Ca$_2$Rh$_3$GaGe$_4$ in P$\bar{4}$m2, No. 115 by r2SCAN meta-GGA -> energy of formation -0.6 eV/atom
BaCdPuO$_5$ in C2/c, No. 15 by r²SCAN+U -> energy of formation -2.5 eV/atom
Rb$_2$LiVF$_6$ in Fm$\bar{3}$m, No. 225 by r²SCAN+U -> energy of formation -3.2 eV/atom
Sc5InAl2 in I4/mcm by r2SCAN meta-GGA -> energy of formation -0.4 eV/atom
potassium hexafluorostannate (K$_2$SnF$_6$) in P4$_2$/mnm, No. 136 by r2SCAN meta-GGA -> energy of formation -3.0 eV/atom
CaHf$_8$S$_{16}$ in P$\bar{3}$m1, No. 164 by r²SCAN+rVV10 -> energy of formation -1.9 eV/atom
MnNi$_6$Cu$_5$ in P2/m, No. 10 by r2SCAN meta-GGA -> energy of formation 0.0 eV/atom
Sr$_3$U$_4$N$_9$ in R3, No. 146 by r2SCAN meta-GGA -> energy of formation -1.5 eV/atom
YSc$_2$MgCu$_4$ in R$\bar{3}$m, No. 166 by r2SCAN meta-GGA -> energy of formation -0.2 eV/atom
Mn$_2$Rh$_5$InB$_2$ in P4/mbm, No. 127 by r2SCAN meta-GGA -> energy of formation -0.5 eV/atom
Rb4PdO2 in R-3m by r²SCAN+rVV10 -> energy of formation -0.9 eV/atom
Ag$_6$CdTe$_4$ in I$\bar{4}$2m, No. 121 by r²SCAN+rVV10 -> energy of formation -0.1 eV/atom
C11H11ClN2O in P21 by r²SCAN+rVV10 -> energy of formation -0.1 eV/atom
TbDyCl$_3$ in C2/m, No. 12 by r²SCAN+rVV10 -> energy of formation -2.2 eV/atom
BaPtAs$_2$ in Cm, No. 8 by r²SCAN+rVV10 -> energy of formation -0.9 eV/atom
Mo$_2$Rh$_3$Ir$_3$ in Amm2, No. 38 by r2SCAN meta-GGA -> energy of formation -0.3 eV/atom
Cs4Rb2Zn2O5 in C2/m by r2SCAN meta-GGA -> energy of formation -1.4 eV/atom
Tl$_2$GaCl$_3$ in Immm, No. 71 by r²SCAN+rVV10 -> energy of formation -1.0 eV/atom
SrGaSi in P$\bar{6}$m2, No. 187 by r2SCAN meta-GGA -> energy of formation -0.6 eV/atom
YPd3Pt2 in R-3m by r2SCAN meta-GGA -> energy of formation -0.6 eV/atom
ScRu$_5$Ga$_6$ in Immm, No. 71 by r2SCAN meta-GGA -> energy of formation -0.4 eV/atom
Mg$_2$Co$_6$C in Fm$\bar{3}$m, No. 225 by r2SCAN meta-GGA -> energy of formation 0.2 eV/atom
Y6Mg23As in Fm-3m by r2SCAN meta-GGA -> energy of formation -0.2 eV/atom
LiInSn$_2$Cl$_6$ in R3, No. 146 by r²SCAN+rVV10 -> energy of formation -1.3 eV/atom
TiNbFe$_2$ in P4/mmm, No. 123 by r2SCAN meta-GGA -> energy of formation -0.1 eV/atom
Ti$_4$Co$_3$Ni in R$\bar{3}$m, No. 166 by r2SCAN meta-GGA -> energy of formation -0.4 eV/atom
RbH2PO4 in I-42d by r2SCAN meta-GGA -> energy of formation -1.9 eV/atom; vs experiment: formation enthalpy = -1569.7 kJ/mol (298 K)
SrRh$_3$Ge$_2$ in Imma, No. 74 by r2SCAN meta-GGA -> energy of formation -0.8 eV/atom
Ca$_3$CuGa$_3$Ge$_2$ in P$\bar{6}$2m, No. 189 by r2SCAN meta-GGA -> energy of formation -0.5 eV/atom
Y$_3$Bi$_2$As in P$\bar{3}$m1, No. 164 by r²SCAN+rVV10 -> energy of formation -1.3 eV/atom
cubic Laves phase HoPt$_2$ by r2SCAN meta-GGA -> energy of formation -1.2 eV/atom
LiNiAsO$_4$ in Imma, No. 74 by r²SCAN+U -> energy of formation -1.7 eV/atom